First-principles data

Compound	Symmetry	Case	Method	Remark	Result
Li2TiO3	C2/c	(010) surface, 4.3 Å film	HSEsol	-	ionization potential 7.13 eV
Hf3ZrTaS10	P3m1	neutral S vacancy (site 4 of 10), 45-atom cell	GGA-PBEsol	-	density of states within about 0.4 eV of the Fermi level 0.214 states/eV per atom
Mg$_{8}$Rh$_{2}$Au	#12	-	r2SCAN+SOC	-	computed band gap 0.00 eV
V$_{7}$Zn	#166	neutral $\mathrm{Va_{V}}$ center (next to 13 V and 1 Zn), 32-atom host supercell	HSE06 hybrid DFT	-	density of states within about 0.4 eV of the Fermi level 0.835 states/eV per atom
ordered Mg$_{0.2}$Zn$_{0.8}$Rh	#123	-	GGA-PBEsol	-	lowest optical phonon at the zone centre (negative if imaginary) 69.50 cm⁻¹
NaYTl$_{2}$Cl$_{6}$	#148	-	GGA-PBEsol	-	computed smallest direct gap 4.004 eV
Ba3Au4	Immm	(100) surface, 10.9 Å film	HSE06 hybrid DFT	-	work function 2.90 eV
tetragonal yttrium dicarbide	#139	$\mathrm{Ba_{Y}}$ center, 1 of 8 replaced	MACE-MPA-0 (machine-learned potential)	-	substitution energy 2.29 eV
Hg$_{2}$ZnS$_{3}$ (1 0 0)	#36	18.1 Å thin film	HSE06 hybrid DFT	-	mean distance to the nearest neighbour 2.406 Å; distance between the film's outermost nuclei 16.26 Å; shortest distance between two atoms 2.337 Å
HfPt$_{2}$Au (1 1 0)	#123	7.3 Å thin film	HSE06 hybrid DFT	doubtful: it includes the strain energy of another functional's geometry	surface energy 1.46 J/m²
A15 Ta3Au	Pm-3n	V substituting for Au, 1 in 8	r2SCAN meta-GGA	-	density of states within about 0.4 eV of the Fermi level 0.967 states/eV per atom
Ta$_{2}$MnCuPt$_{12}$	#139	-	SevenNet-0 (machine-learned potential)	-	transverse speed of sound in a polycrystal 1.583 km/s; elastic Debye temperature 213.9 K
Ga$_{3}$BN$_{3}$P	#156	neutral $\mathrm{N_{P}}$ center, 32-atom host supercell	r2SCAN meta-GGA	-	mean outward shift of the defect site's first shell of neighbours -0.180 Å; largest shift of a host atom 0.216 Å
NbRhPtCu	#119	$\mathrm{Ni_{Pt}}$ center, 1 of 8 replaced	GGA-PBEsol	-	density of states within about 0.4 eV of the Fermi level 0.442 states/eV per atom
Y$_{3}$Sc$_{3}$In$_{2}$N$_{8}$	#6	neutral $\mathrm{Sc_{i}}$ center, 32-atom host supercell	HSE06 hybrid DFT	-	computed widest gap near the Fermi level 1.408 eV; computed gap between filled and empty levels 0.000 eV
orthorhombic CaTiO3	Pnma	Ag substituting for Ti, 1 in 8	HSE06 hybrid DFT	doubtful: it includes the strain energy of another functional's geometry	substitution energy 12.80 eV
K3Cl2I	P-3m1	(11-20) surface, 6.9 Å film	HSE06 hybrid DFT	-	ionization potential 5.83 eV
Sc$_{5}$PdNi$_{4}$ (1 1 0)	#123	8.9 Å thin film	HSE06 hybrid DFT	-	work function 3.48 eV
BiF$_{2}$Cl	#63	-	HSE06 hybrid DFT	-	computed band gap 4.58 eV
InGa$_{5}$Sb$_{3}$BiAs$_{2}$	#6	-	r2SCAN meta-GGA	-	mean distance from As to its 4 nearest neighbours 2.519 Å; mean distance from Bi to its 4 nearest neighbours 2.724 Å
ordered Zr$_{0.2}$Ti$_{0.8}$S$_{2}$	#164	-	r2SCAN+D3(BJ)-ATM	-	computed widest gap near the Fermi level 0.352 eV; computed gap between filled and empty levels 0.352 eV
IrSn	#164	$\mathrm{Ge_{Sn}}$ center, 1 of 18 replaced	HSE06 hybrid DFT	-	density of states within about 0.4 eV of the Fermi level 0.293 states/eV per atom
Hf$_{2}$Pt$_{2}$GaBi (1 1 0)	#122	6.7 Å thin film	GGA-PBEsol	-	surface energy 1.74 J/m²
Fe2Pd3Au	P4/mmm	-	GGA-PBEsol	-	density of states within about 0.2 eV of the Fermi level 0.684 states/eV per atom; spin polarisation near the Fermi level -54.63 %; shear modulus (Hill average) 68.05 GPa; Young's modulus (Hill average) 182.5 GPa; elastic constant C11 313.5 GPa; elastic constant C12 99.97 GPa